Simulation summary

Q: What does hybrid DFT (HSE06) give for In2Ge2ScGaS6 (C2)?
A: The heat of formation is -0.7 eV atom⁻¹.

Task: estimate the HSE06+D3(BJ) result for ZrSn2S5Se (P3m1, #156).
Answer: heat of formation -1.0 eV atom⁻¹

Task: estimate the DFT (PBEsol) result for InGaAl2P4 (P-4m2).
Answer: heat of formation -0.4 eV atom⁻¹

Q: What does hybrid DFT (HSE06) give for Ti2Al (P-62m, #189)?
A: The heat of formation is -0.3 eV atom⁻¹.